Calculated properties

compound, case, theory, remark, net Co growth per cycle (400 °C) [atoms/nm²], net Si growth per cycle (400 °C) [atoms/nm²]
CoSi2 thermal ALD (Co(Me-amd)2/purge/SiH2Cl2/purge) on CoSi2(110) with mixed Co/Si termination, "doses: 10 Pa for 2 s then 100 Pa for 10 s, with 5 s purges, Me-amd: N,N'-dimethylacetamidinate", a mean-field microkinetic model on r2SCAN+rVV10//rev-vdW-DF2 (worse than guessing on published processes), "this model missed its lab check; the model has no sink for the precursor's carbon, so any that stays limits growth; some by-products' volatility is assumed; the precursor may be bound too weakly, as this method favours another spin; saturation is unsure, as dense layers rebuild the surface; self-limited growth, with solid C favoured", 0.78, 1.6